Calculated properties

crystal	system	theory	remark	depth of the bulk conduction band minimum below the higher of the two surface vacuum levels [eV]	electron affinity measured from the bulk E_C to the lower of the two surface vacuum levels [eV]
a free-standing (112) film of 8 cation layers cut from tetragonal (P42/nmc) Hf0.5Zr0.5O2	indexed on a 3.6 × 3.6 × 5.2 Å cell, Hf and Zr in alternate planes, with 5 H2O taken up on each face per 37 Å² cell	one-shot HSE06 on r2SCAN+rVV10 orbitals and geometries	not checked against measurements; it may have no barrier to the lower form; some molecules are loosely bound and turn easily; sensitive to the arrangement of H; only metastable; the k-mesh can miss a band edge	1.11	0.66